Computed values

TiIrRhAl (space group No. 119) by r2SCAN => calculated density 10.87 g cm⁻³, avg. NN distance r$_{NN}$ 2.648 Å, lattice parameter a 4.123 Å, lattice constant c 6.649 Å, average nearest-neighbor distance at the 12-coordinate Al site 2.737 Å
LaGa6Zn (space group P4/mmm) by r2SCAN => calculated density 6.659 g cm⁻³, avg. NN distance r$_{NN}$ 2.650 Å, lattice parameter a 4.551 Å, lattice constant c 7.495 Å, average nearest-neighbor distance at the 8-coordinate Zn site 2.619 Å
GaIn4N5 (space group I-4m2) by r2SCAN => calculated density 6.775 g cm⁻³, avg. NN distance r$_{NN}$ 2.107 Å, lattice parameter a 3.454 Å, lattice constant c 24.62 Å, average nearest-neighbor distance at the 4-coordinate Ga site 1.998 Å
BeHgS2 (space group Pmn21) by r2SCAN => calculated density 5.880 g cm⁻³, avg. NN distance r$_{NN}$ 2.201 Å, lattice parameter a 3.712 Å, unit-cell edge length b 7.739 Å, lattice constant c 5.382 Å, smallest separation between any mercury atom and another atom 2.511 Å
LuCoSi (space group No. 129) by PBEsol => calculated density 9.154 g cm⁻³, avg. NN distance r$_{NN}$ 2.481 Å, lattice parameter a 3.830 Å, lattice constant c 6.479 Å, average nearest-neighbor distance at the 8-coordinate Lu site 2.836 Å
ZrTi$_{2}$C (space group No. 65) by r2SCAN => calculated density 5.184 g cm⁻³, avg. NN distance r$_{NN}$ 2.158 Å, lattice parameter a 4.705 Å, unit-cell edge length b 8.760 Å, lattice constant c 3.093 Å, average nearest-neighbor distance at the 6-coordinate C site 2.179 Å
AsOF (space group No. 4) by rVV10 => calculated density 3.675 g cm⁻³, avg. NN distance r$_{NN}$ 1.823 Å, lattice parameter a 4.000 Å, unit-cell edge length b 4.503 Å, lattice constant c 5.542 Å, lattice parameter β (conventional cell) 95.64 °
Fe$_{2}$Co$_{3}$Ni (space group No. 12) by PBEsol => calculated density 8.979 g cm⁻³, avg. NN distance r$_{NN}$ 2.440 Å, lattice parameter a 7.728 Å, unit-cell edge length b 3.525 Å, lattice constant c 4.915 Å, lattice parameter β (conventional cell) 106.5 °